First-principles data

[DFT-HSE06] baddeleyite-type HfO2, Zr-Y pair (Zr_Hf–Y_Hf), q = +1, S = 1, approximate C1 symmetry: spin population summed over all Hf atoms = -0.06 electrons, spin population summed over all O atoms = 2.07 electrons, spin population summed over all Y atoms = -0.01 electrons, spin population summed over all Zr atoms = 0.00 electrons